Simulation summary

TM run on rutile iridium(IV) oxide, Co atom occupying an Ir lattice site, 6.25% Co doping finished: density of states within about 0.4 eV of the Fermi level = 0.478 states/eV per atom
HSE06 hybrid DFT run on Ge3Se4 (C2/m), (110) face, film thickness 7.1 Å (remark: doubtful: it includes the strain energy of another functional's geometry) finished: surface energy = 0.15 J/m²